Ti in place of one Si atom 4.9 Å below the Ni/Si-terminated NiSi(111) surface, axes b < a < c | rev-vdW-DF2 | h_Ti above the clean-surface top atomic plane -4.71 Å | off-site displacement of Ti 0.32 Å | shortest d(Ti–Ni) 2.37 Å | shortest d(Ti–Si) 2.75 Å | Bader charge of the titanium atom 1.30 e | maximum relaxation distance of any host atom 0.34 Å
Ti in place of one Ta atom 4.0 Å below the Al-terminated Al3Ta(110) surface | rev-vdW-DF2 | h_Ti above the clean-surface top atomic plane -3.98 Å | off-site displacement of Ti 0.00 Å | shortest d(Ti–Al) 2.70 Å | Bader charge of the titanium atom 0.73 e | maximum relaxation distance of any host atom 0.02 Å
substitutional Ti at the Si site 1.4 Å below the Si-terminated (011) surface of MnP-type RhSi, axes b < a < c | rev-vdW-DF2 | h_Ti above the clean-surface top atomic plane -1.52 Å | off-site displacement of Ti 0.41 Å | shortest d(Ti–Rh) 2.45 Å | shortest d(Ti–Si) 2.68 Å | Bader charge of the titanium atom 1.34 e | maximum relaxation distance of any host atom 0.42 Å
Ti in place of one Ru atom in the top plane of the Ru(0001) surface | rev-vdW-DF2 | h_Ti above the clean-surface top atomic plane 0.10 Å | off-site displacement of Ti 0.10 Å | shortest d(Ti–Ru) 2.65 Å | Bader charge of the titanium atom 1.22 e | maximum relaxation distance of any host atom 0.04 Å
Ti_W defect 4.4 Å below the W(110) surface | rev-vdW-DF2 | h_Ti above the clean-surface top atomic plane -4.43 Å | off-site displacement of Ti 0.01 Å | shortest d(Ti–W) 2.74 Å | Bader charge of the titanium atom 1.10 e | maximum relaxation distance of any host atom 0.02 Å
Ti_Rh defect 2.2 Å below the Rh(111) surface | rev-vdW-DF2 | h_Ti above the clean-surface top atomic plane -2.08 Å | off-site displacement of Ti 0.08 Å | shortest d(Ti–Rh) 2.60 Å | Bader charge of the titanium atom 1.41 e | maximum relaxation distance of any host atom 0.04 Å
single Ti_Si defect in the first atomic layer of Co/Si-terminated CoSi(100) | rev-vdW-DF2 | h_Ti above the clean-surface top atomic plane 0.20 Å | off-site displacement of Ti 0.23 Å | shortest d(Ti–Co) 2.42 Å | shortest d(Ti–Si) 2.68 Å | Bader charge of the titanium atom 1.15 e | maximum relaxation distance of any host atom 0.07 Å
Al-terminated Al$_3$Ti(110) surface with one Al atom at 4.0 Å depth replaced by Ti | rev-vdW-DF2 | h_Ti above the clean-surface top atomic plane -3.96 Å | off-site displacement of Ti 0.01 Å | Ti–Ti separation to the closest titanium atom 2.75 Å | shortest d(Ti–Al) 2.85 Å | Bader charge of the titanium atom 0.56 e | maximum relaxation distance of any host atom 0.11 Å